Calculations on Y3GaO6 [Cmc21] (+2% biaxial strain in the (001) plane) with HSE06 (remark: doubtful) yield a hole effective mass mh* harmonically averaged over directions of 1.670 m0.

With r²SCAN, we obtain for CsNiO2 [Cmcm] (spins ferromagnetic) a max. atomic spin moment ms of 0.632 Bohr magnetons.

Calculations on carbon disulfide [Cmce] (at 1 GPa) with PET-OMAD-S+D3(BJ) (machine-learned potential) (remark: doubtful: it relaxed to a cell whose proportions differ from the given one's by over 8%) yield a lowest optical phonon frequency at Γ (imaginary shown as negative) of 52.07 cm-1.

Calculations on PdNiInSb [P4mm] with r²SCAN yield a DOS within ~0.2 eV of EF of 0.382 states/eV per atom and an average Fermi velocity of 5.758 10⁵ m/s.